r²SCAN+rVV10 predicts that an O atom (in a molecule with no bond to the surface; bonded to H and C; accepting an H bond from O, donating an H bond to O) of intact adsorbed hexafluoroacetylacetone (enol) on α-cristobalite SiO2(101) slab with single (Q3) silanols at a coverage of 4.9 nm⁻² (coverage 0.61 per nm²) has a bond length O-H of 1.01 Å, a bond length O-C of 1.31 Å, a hydrogen-bond length from H to its acceptor (accepted from O) of 2.09 Å, a hydrogen-bond length from H to its acceptor (donated to O) of 1.64 Å and a height above the adsorbate-free surface's top heavy atom of 1.0 Å.